{"compound": "Ba2STe", "space_group": "R-3m", "system": "-0.75% biaxial strain in the (0001) plane", "method": "GGA-PBEsol", "strain energy [meV per atom]": 0.824, "average of the two in-plane principal stresses (tension taken as positive) [GPa]": -0.440}
{"compound": "PbCdS2O6", "space_group": "Pm", "system": "-0.75% isotropic strain within the (001) plane", "method": "PET-OMAD-S (machine-learned potential)", "strain energy [meV per atom]": 0.492, "average of the two in-plane principal stresses (tension taken as positive) [GPa]": -0.802}
{"compound": "magnesia (MgO)", "space_group": "P4_2/mnm", "system": "-2% uniaxial deformation along [001]", "method": "rigid-ion Morse (force field)", "strain energy [meV per atom]": 1.251, "σ (uniaxial, tension positive) [GPa]": -1.611}
{"compound": "brookite titania", "system": "-3% uniaxial deformation along [001]", "method": "GFN1-xTB (tight binding)", "strain energy [meV per atom]": 5.608, "σ (uniaxial, tension positive) [GPa]": -6.313}
{"compound": "silver chromium disulfide (AgCrS2)", "space_group": "R3m", "system": "+2% biaxial (0001) strain at constant perpendicular cell length", "method": "PET-OMat-S (machine-learned potential)", "strain energy [meV per atom]": 6.706, "average of the two in-plane principal stresses (tension taken as positive) [GPa]": 2.804}
{"compound": "InGaAl8As10", "space_group": "Cm", "system": "-1% biaxial strain in the (100) plane", "method": "PET-OMat-S (machine-learned potential)", "strain energy [meV per atom]": 2.037, "average of the two in-plane principal stresses (tension taken as positive) [GPa]": -1.371}
{"compound": "CaZnO2", "space_group": "P3m1", "system": "+1% isotropic strain within the (0001) plane", "method": "rigid-ion Morse (force field)", "strain energy [meV per atom]": 1.679, "average of the two in-plane principal stresses (tension taken as positive) [GPa]": 2.360}
{"compound": "cubic tungsten(VI) oxide", "system": "-1.2% uniaxial deformation along [111]", "method": "GGA-PBE", "strain energy [meV per atom]": 1.230, "σ (uniaxial, tension positive) [GPa]": -2.236}
{"compound": "In2Al2PBi3", "space_group": "Pmm2", "system": "+2.25% shear strain between [001] and [100]", "method": "PET-MAD-S 1.6 (machine-learned potential)", "strain energy [meV per atom]": 1.354, "shear stress [GPa]": 0.635}
{"compound": "Pt4Ge3Si3", "space_group": "Pm", "system": "+2.25% shear strain between [100] and [001]", "method": "SevenNet-0 (machine-learned potential)", "strain energy [meV per atom]": 1.037, "shear stress [GPa]": 0.842}
{"compound": "Sr2ZrTiO6", "space_group": "Fm-3m", "system": "+2% biaxial (111) strain at constant perpendicular cell length", "method": "rigid-ion Morse (force field)", "strain energy [meV per atom]": 12.68, "average of the two in-plane principal stresses (tension taken as positive) [GPa]": 7.363}
{"compound": "PtNi3Si4", "space_group": "Pm", "system": "-1.5% biaxial (001) strain at constant perpendicular cell length", "method": "GFN1-xTB (tight binding)", "remark": "doubtful: it relaxed to a cell whose proportions differ from the given one's by over 8%", "strain energy [meV per atom]": 4.489, "average of the two in-plane principal stresses (tension taken as positive) [GPa]": -3.580}
{"compound": "lithium niobate-type zinc metagermanate", "system": "+2% biaxial (0001) strain at constant perpendicular cell length", "method": "PET-MAD-S 1.6 (machine-learned potential)", "strain energy [meV per atom]": 13.20, "average of the two in-plane principal stresses (tension taken as positive) [GPa]": 10.66}
{"compound": "siderite (ferrous carbonate)", "system": "-1% isotropic strain within the (11-20) plane", "method": "SevenNet-0 (machine-learned potential)", "strain energy [meV per atom]": 0.900, "average of the two in-plane principal stresses (tension taken as positive) [GPa]": -1.449}
{"compound": "WS2", "system": "sheet, +1% uniaxial strain along a shortest lattice vector, other dimensions held", "method": "r²SCAN", "strain energy [meV per atom]": 1.273, "uniaxial stress (tension positive) [N/m]": 1.509}
{"compound": "InGa7PAs7", "space_group": "Cm", "system": "+2% isotropic strain within the (001) plane", "method": "GGA-PBE", "strain energy [meV per atom]": 6.786, "average of the two in-plane principal stresses (tension taken as positive) [GPa]": 2.298}
{"compound": "disodium oxide (Na2O)", "space_group": "Fm-3m", "system": "-1.2% uniaxial deformation along [111]", "method": "GGA-PBE", "strain energy [meV per atom]": 0.452, "σ (uniaxial, tension positive) [GPa]": -0.765}
{"compound": "GeSi2O6", "space_group": "C222", "system": "+3% uniaxial strain along [001], other dimensions held", "method": "PET-OMAD-S+D3(BJ) (machine-learned potential)", "strain energy [meV per atom]": 6.634, "σ (uniaxial, tension positive) [GPa]": 4.869}
{"compound": "ordered Hf0.25Zr0.75O2", "space_group": "P-4m2", "system": "-0.75% isotropic strain within the (001) plane", "method": "GGA-PBEsol", "strain energy [meV per atom]": 2.411, "average of the two in-plane principal stresses (tension taken as positive) [GPa]": -4.458}
{"compound": "tetragonal chromium monoboride", "system": "shear strain of +2.25% between the [110] and [001] directions", "method": "PET-MAD-S 1.6 (machine-learned potential)", "strain energy [meV per atom]": 2.543, "shear stress [GPa]": 4.445}
{"compound": "BaSrZrTiO6", "space_group": "Pmm2", "system": "+4.5% biaxial (001) strain at constant perpendicular cell length", "method": "r²SCAN", "strain energy [meV per atom]": 59.56, "average of the two in-plane principal stresses (tension taken as positive) [GPa]": 13.80}
{"compound": "InGaAl2O6", "space_group": "Cm", "system": "-1% uniaxial strain along [100]", "method": "SevenNet-0 (machine-learned potential)", "strain energy [meV per atom]": 0.291, "σ (uniaxial, tension positive) [GPa]": -0.836}
{"compound": "VMo2N3", "space_group": "P-6m2", "system": "+1.6% isotropic strain within the (11-20) plane", "method": "PET-OMat-S (machine-learned potential)", "strain energy [meV per atom]": 11.46, "average of the two in-plane principal stresses (tension taken as positive) [GPa]": 11.50}
{"compound": "HfW2TiO8", "space_group": "Cmm2", "system": "+0.75% isotropic strain within the (001) plane", "method": "PET-OMAD-S (machine-learned potential)", "strain energy [meV per atom]": 1.390, "average of the two in-plane principal stresses (tension taken as positive) [GPa]": 2.549}
{"compound": "ZrTi2N3", "space_group": "P2/m", "system": "-1.2% uniaxial deformation along [010]", "method": "PET-OMAD-S (machine-learned potential)", "strain energy [meV per atom]": 1.423, "σ (uniaxial, tension positive) [GPa]": -3.834}
{"compound": "CdMnTe2", "space_group": "Cm", "system": "+3% uniaxial strain along [100], other dimensions held", "method": "SevenNet-l3i5 (machine-learned potential)", "strain energy [meV per atom]": 5.169, "σ (uniaxial, tension positive) [GPa]": 1.611}
{"compound": "WTiMo2Te8", "space_group": "Cm", "system": "+1.5% isotropic strain within the (100) plane", "method": "rev-vdW-DF2", "remark": "doubtful", "strain energy [meV per atom]": 4.038}
{"compound": "In3Ga2P3As2", "space_group": "Imm2", "system": "+1% isotropic strain within the (001) plane", "method": "SevenNet-l3i5 (machine-learned potential)", "strain energy [meV per atom]": 1.593, "average of the two in-plane principal stresses (tension taken as positive) [GPa]": 1.006}
{"compound": "Cd3HgS2Se2", "space_group": "Pmm2", "system": "-0.75% isotropic strain within the (100) plane", "method": "Stillinger-Weber (force field)", "strain energy [meV per atom]": 1.039, "average of the two in-plane principal stresses (tension taken as positive) [GPa]": -0.864}
{"compound": "MgI2", "system": "sheet, -0.8% uniaxial strain in its plane, at right angles to a shortest lattice vector", "method": "GGA-PBEsol", "strain energy [meV per atom]": 0.307, "uniaxial stress (tension positive) [N/m]": -0.235}
{"compound": "Nb5O12", "space_group": "C2", "system": "+1.6% biaxial (100) strain at constant perpendicular cell length", "method": "MACE-MPA-0 (machine-learned potential)", "remark": "doubtful: it relaxed to a cell whose proportions differ from the given one's by over 8%", "strain energy [meV per atom]": 1.895, "average of the two in-plane principal stresses (tension taken as positive) [GPa]": 1.090}
{"compound": "ScInAlN3", "space_group": "I4mm", "system": "-1% uniaxial deformation along [110]", "method": "PET-OMAD-S (machine-learned potential)", "strain energy [meV per atom]": 0.846, "σ (uniaxial, tension positive) [GPa]": -2.653}